{"compound": "Pt7PdW2Mo2", "space_group": "#25", "method": "EAM (force field)", "volume [Å³/atom]": 16}
{"compound": "Mg4Si3GeP2As6", "space_group": "#1", "method": "HSE06", "volume [Å³/atom]": 23}
{"compound": "Pt3Ba2", "space_group": "#64", "method": "PET-OMAD-S (machine-learned potential)", "volume [Å³/atom]": 25}
{"compound": "Ca4GeTe5", "space_group": "#79", "method": "HSE06", "volume [Å³/atom]": 32}